LAK on r2SCAN geometries gives an O atom (bonded to 3 In and 1 Zn at 1.98 to 2.27 Å) in In-Ga-Zn oxide (amorphous, 2:1:3 metal atomic ratio) (non-defective cell, melt-quench realization 5) (remark: such values missed their lab check; a learned potential made the glass) a NQCC C_Q for ¹⁷O of -2.41 MHz.
r2SCAN meta-GGA predicts that wurtzite ZnO containing 25 at.% cadmium relative to total cations ((0001) film, equibiaxial strain 0%, one SQS realization, cell contents Zn36Cd12O48) (remark: the same calculation in r2SCAN+rVV10 missed its lab check) has an ε_∞,⊥ of 4.95 and an electronic contribution-only relative permittivity ε_∞,33, 3 ∥ c of 4.97.
r2SCAN with semicore states gives an O atom (bonded to 3 In at 2.07 to 2.11 Å) (the higher in coupling of 2 such) in amorphous In2O3 (non-defective cell, melt-quench realization 7) (remark: such values missed their lab check; a learned potential made the glass) a NQCC C_Q for ¹⁷O of 4.79 MHz.
r2SCAN+rVV10 predicts that a loss peak (mostly the O-H stretch of weakly hydrogen-bonded OH bonded to Si) in the infrared difference spectrum (after less before, reacting groups only, field normal to the surface, 20 cm-1 line width) of the step O-SiMe3* + BCl3 → O-BCl2* + SiMe3Cl (earlier: SiMe3(NMe2) binds at O-H and loses NMe2 as HNMe2) on (101) surface of α-cristobalite SiO2 with 4.9 Q³ silanols/nm² (1.6 nm² surface cell) (remark: such values missed their lab check in r2SCAN+rVV10; the product may have lower forms) has a harmonic normal-mode frequency of 3692 cm^-1.
r2SCAN+rVV10 gives Sn replacing Bi in rhombohedral bismuth(III) selenide (No. 166) a tin Bader net charge at a total defect charge of +1 of 1.33 e and a tin Bader net charge at a total defect charge of -1 of 0.90 e.
r2SCAN on r2SCAN+rVV10 geometries gives an F atom (bonded to Ta, and to Hf of the surface; F-Ta 2.11 Å, F-surface Hf 2.18 Å) of intact adsorbed TaF5 on OH-terminated amorphous HfO2 (6.7 OH nm⁻²) (coverage = 0.84/nm2) (remark: one small patch, and a learned potential made the glass) a F Bader charge (ground state) of -0.74 e, a Bader charge of F with the core hole (hole charge included) of -0.01 e and an extra electrons in the adsorbate's Bader volumes with the core hole relative to the ground state (overestimate of charge transfer) of 0.22.
r2SCAN+rVV10//rev-vdW-DF2 gives SiF2* dissociation to SiF* and F* on Mo/Si-terminated t-MoSi2(110) (remark: the same calculation in rev-vdW-DF2 missed its lab check) an activation energy (E_a) relative to the adsorbed reactant state of 0.86 eV and an apparent activation energy relative to the gas-phase reactant of -1.57 eV.
r2SCAN meta-GGA gives copper substituting for silicon at the coincidence interface of B20-structure CoSi(001) with Ta-terminated TaN(0001) of WC type (solute on an Si site 1.3 Å from the interface, one per 1.54 nm², 8:21 cell match, 0° rotation, TaN strain -0.5% and -1.5%) (remark: not checked against measurements; an idealized interface, with no sites tried inside the TaN; r2SCAN probably overstates its magnetism; the host has moments that may be an artifact; the interface was relaxed in a higher electronic state) an energy change on moving the solute from a substitutional site in bulk CoSi to the segregation site of -0.85 eV.
r2SCAN+rVV10//rev-vdW-DF2 predicts that the reaction SiCl* → Cl* + Si* on Ru/Si-terminated CsCl-type RuSi(110) precovered with 14.4 Si per nm² (supercell area of 0.97 nm²) (remark: the same calculation in rev-vdW-DF2 missed its lab check on clean surfaces' barriers; the barrier may be too high, as the path starts above the reactants' lowest state; the saddle has no imaginary mode on a rigid slab; the surface itself rearranges) has a change in apparent activation energy relative to the clean surface, both measured from the gas phase of 0.76 eV.
r2SCAN meta-GGA predicts that Na on Pt's site in PtAl2 (Fm-3m) (remark: not checked against measurements) has a solution energy of Na relative to bulk Na and bulk Pt of 4.63 eV.
ωB97X-D3(BJ) predicts that the gas-phase protolysis WH2Cp2 + (CH3)3CNH2 → WH((CH3)3CNH)Cp2 + H2 has a W-N distance (new bond, first product) of 2.05 Å, a MBO of the newly formed W–N bond in product 1 of 1.02, a Hirshfeld charge of W in the first product of 0.31 e, a second-product H–H separation for the newly formed bond of 0.76 Å and a MBO(H–H) for the new bond in product 2 of 1.00.
LDA on r2SCAN+rVV10 geometries predicts that a free-standing (101) slab of tetragonal (P42/nmc) HfO2 with 6 cation layers (indexed on a 3.6 × 3.6 × 5.2 Å cell, with 2 H2O taken up on each face, doped with 2 Y for Hf and 1 O vacancy per 45 Å² cell, dopants in the second cation layer at the face with the lower vacuum level before doping) (remark: the same calculation in r2SCAN+rVV10 missed its lab check; the doped film is only metastable with the dopants in the middle) has an yttrium segregation energy with respect to the slab center (negative values favor segregation) of 0.097 eV per Y.
r2SCAN meta-GGA gives 90° Shockley partial dislocation with an Pd interstitial in Ge (germanium) (No. 227) (Burgers vector 1/6⟨112⟩, line along ⟨110⟩, glide plane (111), core structure: glide set, with the double-period reconstruction, one defect per 16.1 Å of line) a shortest interatomic distance to Pd at the core in charge state 0 of 2.47 Å, a q_Löwdin(Pd) at the dislocation core, defect charge q = 0 of 0.33 e, a distance r from the core center, most stable site, charge state 0 of 1.7 Å and a ΔV/V (Voronoi) of its most favorable site in the clean core (q = 0) of 2.1 %.
r2SCAN+rVV10 gives one Sb atom adsorbed on Si(111) with each topmost Si atom capped by a single Cl (remark: not checked against measurements; the adatom is metastable, as it's lower once it enters or rearranges the surface) an adsorption energy relative to the free atom (negative = bound) of -0.141 eV.
HSE06 hybrid DFT gives H interstitial adjacent to the Ga-terminated GaAs(001)/HfO2 interface (0.7 Å into the amorphous HfO2 from interface 2, the lower cation-terminated (001) face of GaAs against HfO2, bonded to 1 O at charge +1, bonded to 1 O at charge -1) (remark: one site in one model; one charge is only metastable; the H stays a proton, with its electrons on the stack's own atoms; this method missed its lab check; includes rebonding) a mass-weighted displacement ΔQ between charge states +1 and -1 of 19.8 amu^½ Å.
r2SCAN meta-GGA gives interstitial O at the Σ5 (210)[001] symmetric tilt grain boundary in rock-salt TiN (interstitial site of lowest energy, 1 impurity atom per 0.80 nm²) (remark: not checked against measurements) an E_segr vs interstitial solute in bulk TiN (<0 = bound) of -5.43 eV.
r2SCAN on r2SCAN+rVV10 geometries gives a surface Cu atom (bonded to 9 Cu, and to Ru of the adsorbate; level with the adsorbate-free surface's top heavy atom) beside intact adsorbed RuCpEt(CO)2 on bare Cu(111) (coverage 1.14 per nm²) a Cu Bader charge (ground state) of 0.00 e and a Bader charge of Cu with the core hole (hole charge included) of 0.50 e.
r2SCAN meta-GGA predicts that an O atom (bonded to 3 In; to 4 In without the defect; 3.77 Å from the defect) at an O vacancy (charge +2; the missing O was bonded to 3 In and 1 Zn; nearest metals Zn at 1.8 Å, In at 2.5 Å, In at 2.7 Å, In at 2.7 Å and Zn at 3.0 Å) in amorphous In-Zn oxide (In:Zn = 1:1) (remark: such values missed their lab check; a learned potential made the glass; includes a lasting rearrangement of the glass) has a NQCC C_Q for ¹⁷O of 3.28 MHz and a η (EFG) of 0.28.
DD-PBE0 on HSE06 geometries gives Nb replacing Zr complexed with Si replacing Zr in monoclinic zirconium dioxide (charge -1, spin 1, about C1 symmetry, nucleus: Nb with 7 O at 2.15 to 2.30 Å, part of the defect and with the most spin) (remark: transition-metal guests' couplings missed their lab check; the orbital term is left out, and may be large) a dipolar ⁹³Nb hyperfine coupling T (A∥ = A_iso + 2T) of 27.2 MHz.
harmonic transition-state theory on RPBE//rev-vdW-DF2 gives the reaction Si2H6* → 2 SiH3* on Mo(110) precovered with 8.9 Cl per nm² (1.12 nm² cell) (remark: the layer rearranges into a higher form than its reference, and a lower one may exist; any barrier to entering the layer is left out; only an estimate, as no saddle converged) a log10 of the reactive sticking probability at 300 °C, assuming no blocking by the layer of -28.8.
rev-vdW-DF2 predicts that a single V atom adsorbed on monolayer hexagonal BN (remark: the same calculation in r2SCAN+rVV10 missed its lab check on metal adatoms) has an adsorption energy relative to the free atom (negative = bound) of -0.788 eV.
binary-encounter-Bethe (BEB) theory on G0W0 levels//ωB97X-D3(BJ) predicts that gaseous B(vinyl)Cl2 (name: dichloro(vinyl)borane) (remark: not checked against measurements) has a total cross section for ionization by electron impact at 12 eV of 0.169 Å², a total cross section for ionization by electron impact at 15 eV of 1.67 Å², a total cross section for ionization by electron impact at 20 eV of 4.82 Å², a total cross section for ionization by electron impact at 30 eV of 9.31 Å², a total cross section for ionization by electron impact at 50 eV of 12.9 Å² and a total cross section for ionization by electron impact at 70 eV of 13.5 Å².
r2SCAN on HSE06 geometries predicts that Na replacing Mg complexed with Na replacing Mg in rock-salt magnesia (charge 0, spin 1, about D2h symmetry, nucleus: O with 6 Mg at 2.11 to 2.20 Å, 2.65 Å from the atom with the most spin, mean of 2 alike) (remark: HSE06, which gave the structure, may spread the hole too far; in a test radical the isotropic part was over 25% off the all-electron value) has an isotropic hyperfine interaction with the oxygen-17 nucleus of -14.9 MHz and an anisotropic ¹⁷O hyperfine coupling constant b (A∥ = a + 2b) of -16.2 MHz.
r2SCAN+rVV10 predicts that the reaction Sc(N2H4)* + 3 F* → Sc vacancy + ScF3(N2H4)(g) at a top Sc atom (originally bonded to 5 F) on five-coordinate site of ScF3(100) (1.62 nm² supercell) (remark: not checked against measurements; includes a rearrangement of the surface; the vacancy's form may be peculiar to r2SCAN+rVV10) has an etch product desorption energy of 5.93 eV.
r2SCAN+rVV10 predicts that a ferroelectric Pca2_1 Hf0.5Zr0.5O2(001) film sandwiched between Hf-terminated HfN(111) electrodes under short-circuit conditions (8 cation planes thick, ordered alloy, rock-salt HfN strained to fit the film, abrupt single-domain model, polarization counted from cubic fluorite, polarized from bottom to top, with one O moved from the film's outermost layer into the electrode at the bottom interface, one per 79 Å², neutral cell, planes counted from the interface that the polarization points away from) (remark: not checked against measurements; the electrode is strained by up to 5.3%; the film became distorted at an interface) has an average cation charge from Bader analysis in cation layer 7 of 2.56 e and an average cation charge from Bader analysis in cation layer 8 of 2.00 e.
LAK on r2SCAN geometries predicts that a Ga atom (bonded to 4 O at 1.84 to 1.92 Å) in amorphous In-Ga mixed oxide with a molar In-to-Ga ratio of 1:1 (non-defective cell, melt-quench realization 6) (remark: such values missed their lab check; a learned potential made the glass) has a ⁷¹Ga quadrupole coupling constant (C_Q) of -13.4 MHz.
binary-encounter-Bethe (BEB) theory on Hartree-Fock orbitals with an ωB97M-V threshold gives gaseous RhMeF2 (name: difluoro(methyl)rhodium) (remark: not checked against measurements) a total cross section for ionization by electron impact at 12 eV of 0.0655 Å² and a total cross section for ionization by electron impact at 15 eV of 0.333 Å².
PBE0-D3(BJ)/SMD//B3LYP-D4 gives the splitting of Si(CH3)(NH2)2-NHSiH3 (model cluster for SiCN) at its Si–N bond by the OH⁻ anion together with the N(CH3)4⁺ cation in aqueous medium (associative route in 1 M pre-associated etchant with 3 extra explicit solvent waters) (remark: this method missed its lab check; the change with temperature is unreliable; ωB97M-V's Si-N barriers are far below those from measured etch rates) a log10 of the reaction rate per bond in 1/s from the Eyring equation at 80 °C with the preassociated etchant complex at 1 M of 0.6.
r2SCAN+rVV10 on r2SCAN geometries predicts that an extra Sn atom in amorphous LaAlO3 (mean over cells' lowest sites) (remark: not checked against measurements; a learned potential made the glass) has an ε(4+/2+) − E_v of 1.57 eV and an ε(2+/0) − E_v of 2.87 eV.
r2SCAN+rVV10 gives the reaction Si-O + HBr → Si-Br + H-O of one molecule with one Si-O bond in a-HfSiO4 (one site chosen for a low-lying TS, bond length 1.61 Å, attacked Si neighbors: 4 O, leaving O neighbors: 1 Si + 1 Hf, Si–O–Hf angle: 109°) (remark: a learned potential made the glass; other bonds change too; the attacked bond doesn't fully break) a ZPE(products) − ZPE(free reactant molecule) − ZPE(empty glass) of 0.14 eV.
r2SCAN on HSE06 geometries gives C replacing N complexed with Mg replacing Al in w-aluminum nitride (charge +1, spin 1/2, about C1 symmetry, nucleus: C with 1 N at 1.59 Å, 3 Al at 1.93 to 2.25 Å and 1 Mg at 2.37 Å, part of the defect and with the most spin) (remark: this charge is never the stable one) a net spin within the atom's Voronoi cell of 0.660 electrons.
r2SCAN molecular dynamics predicts that one impact of a neutral 15 eV Ar atom on monolayer of WSe2 (incident along the normal, aimed at a point 0.1 Å from the highest atom, which is Se, on a line that passes 0.10 Å from Se at the top and 1.81 Å from W 1.7 Å below the top, slab at 0 K, depths below the host's highest atom, negative above it) (remark: one trajectory, not a mean) has a ΔPE at 68.4 fs of 7.32 eV, a ΔPE at 86.9 fs of 4.33 eV, a ΔPE at 105.4 fs of 6.71 eV, a ΔPE at 151.3 fs of 9.97 eV and a ΔPE at 662.5 fs of 7.03 eV.